Simulation summary

Crystal; Case; Functional; Remark; Distance from the added O to the nearest O (after relaxation) [Å]; Distance from the added O to the nearest Mo (after relaxation) [Å]
ferroelectric Pca2_1 Hf0.5Zr0.5O2(001) film sandwiched between Mo(110) electrodes under short-circuit conditions; 8 cation planes thick, ordered alloy, bcc Mo strained to fit the film, abrupt single-domain model, polarization counted from cubic fluorite, polarized from bottom to top, with one added O atom in the bottom electrode, one per 79 Å², neutral cell; r²SCAN+rVV10; not checked against measurements; 2.78; 2.03